Simulation summary

We ran r2SCAN+rVV10 on Ca5MgSe6 [C2/m, monoclinic] (at 600 K) and found that its 100 × F_cubic/F_harmonic at classical thermal displacements is 26 and its percentage share of four-phonon interactions in the scattering of heat-conducting phonons is 20.

When holes in Ca3Ge2As4 [P21/c] is calculated with r2SCAN+SOC (remark: The undoped crystal's own electrons and holes change the coefficient by 10 μV/K or more up to 10¹⁸ per cm³ at 900 K, and the second set's often at heavier doping and lower temperature too. Those values hang on the gap, and on giving electrons and holes the same relaxation time. r2SCAN usually makes a gap too narrow. In the DFT code and without spin-orbit coupling, HSE06 gives these bands a gap of 1.22 eV), the peak thermoelectric power factor per relaxation time at 600 K for a thermopower magnitude of 100 μV/K or more is 7.0 ×10¹⁰ W/(m K² s).